First-principles data

Q: What does r²SCAN+rVV10 give for a C atom (in C9H24HfN3; bonded to 3 H and N; one of 3 alike) of the adsorbed product of the step Hf(NEtMe)4 → Hf(NEtMe)3* + NEtMe* on bare (100)-oriented germanium surface with asymmetric dimers in a primitive (2×2) pattern (coverage 0.78 × 10¹⁴ cm⁻²) (remark: the product may have lower forms)?
A: The length of the shortest carbon–hydrogen bond is 1.09 Å, the d_max(C–H) is 1.10 Å, the internuclear distance of the carbon-nitrogen bond is 1.48 Å and the height z (z = 0 at the top heavy atom of the adsorbate-free surface) is 2.0 Å.

Q: What does r²SCAN+rVV10 give for a C atom (bonded to 3 H and C; C-C 1.52 Å) of intact adsorbed acetylacetone (enol) on clean CoSi2(111) with the surface stacking sequence Si/Co/Si (coverage 0.91 × 10¹⁴ cm⁻²)?
A: The length of the shortest carbon–hydrogen bond is 1.09 Å, the d_max(C–H) is 1.10 Å and the height z (z = 0 at the top heavy atom of the adsorbate-free surface) is 2.5 Å.

Q: What does r²SCAN+rVV10 give for a C atom (in C6H17HfN2O; bonded to 3 H and N; one of 2 alike) of the adsorbed product of the step O-Hf(NEtMe)3* + H2O → O-Hf(NEtMe)2(OH)* + HNEtMe (earlier: Hf(NEtMe)4 binds at O-H and loses NEtMe as HNEtMe) on hydroxylated m-HfO2(-111) slab with 2.3 singly coordinated and 2.3 bridge-bonded OH groups per nm² of surface (coverage 0.76 × 10¹⁴ cm⁻²) (remark: the product may have lower forms)?
A: The length of the shortest carbon–hydrogen bond is 1.09 Å, the d_max(C–H) is 1.10 Å, the internuclear distance of the carbon-nitrogen bond is 1.45 Å and the height z (z = 0 at the top heavy atom of the adsorbate-free surface) is 3.8 Å.

Task: estimate the r²SCAN+rVV10 result for a C atom (in C2H5; bonded to 2 H and C, and to 3 W of the surface; one of 2 alike) of reacted AlEt3 (split into C2H5Al (on W) and 2 × C2H5 (on W)) on W(110) (clean surface) (coverage 0.88 × 10¹⁴ cm⁻²) (remark: other products may be lower).
Answer: length of the shortest carbon–hydrogen bond 1.13 Å, d_max(C–H) 1.14 Å, bonded C–C distance 1.52 Å, shortest C–W bond length to the surface 2.30 Å, longest adsorbate–surface C–W bond 2.41 Å and height z (z = 0 at the top heavy atom of the adsorbate-free surface) 1.7 Å

Q: What does r²SCAN+rVV10 give for a C atom (in C2H6N; bonded to 3 H and N; C-N 1.44 Å) of the adsorbed product of the step Ta(NMe2)5 → Ta(NMe2)4* + NMe2* on bare Ru(0001) (coverage 0.99 per nm²) (remark: the product may have lower forms)?
A: The length of the shortest carbon–hydrogen bond is 1.09 Å, the d_max(C–H) is 1.10 Å and the height z (z = 0 at the top heavy atom of the adsorbate-free surface) is 2.7 Å.

Q: What does r²SCAN+rVV10 give for a C atom (bonded to 2 H, N and C; C-N 1.47 Å, C-C 1.56 Å) of gaseous bis(1-dimethylamino-2-methyl-2-propoxo)germanium (Ge(dmamp)2) (isolated, in vacuum)?
A: The length of the shortest carbon–hydrogen bond is 1.09 Å and the d_max(C–H) is 1.10 Å.

Task: estimate the r²SCAN+rVV10 result for a C atom (in C2H6N; bonded to 3 H and N; one of 2 alike) of reacted ZrCp(NMe2)3 (split into C9H17N2Zr (on O and Zn) and C2H6N (on Ga)) on bare a-InGaZnO4 surface (coverage 0.86 × 10¹⁴ cm⁻²) (remark: one small patch, and a learned potential made the glass; other products may be lower).
Answer: length of the shortest carbon–hydrogen bond 1.09 Å, d_max(C–H) 1.10 Å, internuclear distance of the carbon-nitrogen bond 1.46 Å and height z (z = 0 at the top heavy atom of the adsorbate-free surface) 0.0 Å

Q: What does r²SCAN+rVV10 give for a C atom (in a molecule with no bond to the surface; bonded to 2 H, C and Ga; one of 3 alike) of intact adsorbed GaEt3 on am-SiO2 with a surface OH concentration of 4.1 per nm² (coverage 0.69 × 10¹⁴ cm⁻²) (remark: one small patch, and a learned potential made the glass; the surface is metastable, as it has a lower form)?
A: The length of the shortest carbon–hydrogen bond is 1.09 Å, the d_max(C–H) is 1.10 Å, the bonded C–C distance is 1.53 Å, the internuclear distance of the carbon-gallium bond is 1.98 Å and the height z (z = 0 at the top heavy atom of the adsorbate-free surface) is 0.1 Å.

Task: estimate the r²SCAN+rVV10 result for a C atom (bonded to 3 H and C) of intact adsorbed SiMe3(OEt) on Mo(110) (clean surface) (coverage 0.89 × 10¹⁴ cm⁻²).
Answer: length of the shortest carbon–hydrogen bond 1.09 Å, d_max(C–H) 1.10 Å, bonded C–C distance 1.51 Å and height z (z = 0 at the top heavy atom of the adsorbate-free surface) 3.5 Å

Q: What does r²SCAN+rVV10 give for a C atom (in C3H9Si; bonded to 3 H and Si; C-Si 1.89 Å; one of 2 alike) of reacted SiMe3(NHSiMe3) (split into C3H10NSi (on Ta) and C3H9Si (on Ta)) on uncovered, distorted (100) face of TaN in its cubic phase (coverage 0.65 × 10¹⁴ cm⁻²) (remark: the thin slab distorts; the surface is metastable, as it has a lower form; other products may be lower)?
A: The length of the shortest carbon–hydrogen bond is 1.09 Å, the d_max(C–H) is 1.10 Å and the height z (z = 0 at the top heavy atom of the adsorbate-free surface) is 3.1 Å.

Task: estimate the r²SCAN+rVV10 result for a C atom (bonded to 3 H and C; one of 2 alike) of intact adsorbed ZnEt2 on clean (110)-oriented RuAl surface (coverage 1.00 × 10¹⁴ cm⁻²) (remark: at best metastable, as a reacted form is lower).
Answer: length of the shortest carbon–hydrogen bond 1.09 Å, d_max(C–H) 1.10 Å, bonded C–C distance 1.53 Å and height z (z = 0 at the top heavy atom of the adsorbate-free surface) 3.3 Å

Task: estimate the r²SCAN+rVV10 result for a C atom (in C2H5Zn; bonded to 3 H and C) of reacted ZnEt2 (split into C2H5Zn (on O) and C2H5 (on Al)) on bare α-Al2O3(0001) (coverage 0.73 per nm²) (remark: other products may be lower).
Answer: length of the shortest carbon–hydrogen bond 1.09 Å, d_max(C–H) 1.11 Å, bonded C–C distance 1.53 Å and height z (z = 0 at the top heavy atom of the adsorbate-free surface) 2.6 Å